Simulation summary

When InGaSe₃ (C2/m) is calculated with r2SCAN+D3(BJ), the formation energy is -0.6 eV/atom.
When Co₆Al₅Ge (Cmmm) is calculated with r2SCAN meta-GGA (remark: doubtful), the formation energy is -0.5 eV/atom.
When LaCoB2 (Cc) is calculated with DFT (PBEsol), the formation energy is -0.2 eV/atom.
When Rb₃K₂AgSb₂ (R3̄m) is calculated with AM05 (remark: doubtful: it includes the strain energy of another functional's geometry), the formation energy is -0.4 eV/atom.
When Nb₃Si₂ (P4/mbm) is calculated with PET-OMAD-S (machine-learned potential), the formation energy is -0.7 eV/atom.
When TiCu₂ (Cmcm) is calculated with PET-OMAD-S (machine-learned potential), the formation energy is -0.1 eV/atom.
When SrHfB₂C₂ (P3̄m1) is calculated with DFT-LDA (remark: doubtful: it includes the strain energy of another functional's geometry), the formation energy is -0.3 eV/atom.
When Pd₆Pt₂Zn₃Cd (I4mm) is calculated with DFT (PBEsol), the formation energy is -0.4 eV/atom.
When a two-dimensional (2D) nanosheet of WSSe (Pmma) (1 layer) is calculated with PET-OMat-S (machine-learned potential) (remark: doubtful: it includes the strain energy of another functional's geometry), the formation energy is -0.7 eV/atom.
When ZrIn₂Ga (I4/mmm) is calculated with r2SCAN meta-GGA, the formation energy is -0.4 eV/atom.
When Bi2Ge3O9 (P63/m) is calculated with r2SCAN+D3(BJ) (remark: doubtful: it includes the strain energy of another functional's geometry), the formation energy is -1.7 eV/atom.
We ran SCAN on Hf₆ReW₂Pt₃ (Cmmm) (remark: doubtful: it includes the strain energy of another functional's geometry) and found that its formation energy is -0.8 eV/atom.